First-principles data

We ran RPBE//rev-vdW-DF2 on the reaction HCHO* → CH2* + O* on Ru(0001) precovered with 1.3 dmbd per nm² (1.59 nm² cell, dmbd: 2,3-dimethylbutadiene) (remark: the clean surface's cell may differ in width) and found that its E$_{TS}$(covered) − E$_{TS}$(clean), both relative to the gas phase is 0.05 eV.
When the elementary step H$_2$O* + Cl* ⟶ HCl* + OH* on Cl-precovered Ir(111) at 7.8 Cl per nm² (1.03 nm² of surface per periodic cell) is calculated with r2SCAN+rVV10//rev-vdW-DF2 (remark: the same calculation in rev-vdW-DF2 missed its lab check on clean surfaces' barriers; the barrier may be too high, as the path starts above the reactants' lowest state; the search may have missed a lower arrangement of the layer; it binds differently on the clean surface), the E$_{TS}$(covered) − E$_{TS}$(clean), both relative to the gas phase is 0.55 eV.
We ran RPBE//rev-vdW-DF2 on the reaction MoCp2Cl2* + Al* → MoCp2Cl* + AlCl* on Mo(110) precovered with 14.3 Al per nm² (1.75 nm² of surface per periodic cell) (remark: the barrier may be too high, as the path starts above the reactants' lowest state; a lower path, on which other bonds change too, may exist; it binds differently on the clean surface; the clean surface's cell may differ in width) and found that its E$_{TS}$(covered) − E$_{TS}$(clean), both relative to the gas phase is 1.76 eV.
We ran r2SCAN+rVV10//rev-vdW-DF2 on the reaction Rh(CH2CHCHCH2)(Cp)* + O* → Rh(cyclo[CCHCHCHCH])(CH2CHCHCH2)* + OH* on Rh(111) precovered with 10.2 O per nm² (1.57 nm² of surface per periodic cell) (remark: the same calculation in rev-vdW-DF2 missed its lab check on clean surfaces' barriers; the barrier may be too high, as the path starts above the reactants' lowest state; the slab's lower magnetic state isn't used; the clean surface's cell may differ in width; it binds differently on the clean surface) and found that its E$_{TS}$(covered) − E$_{TS}$(clean), both relative to the gas phase is 2.50 eV.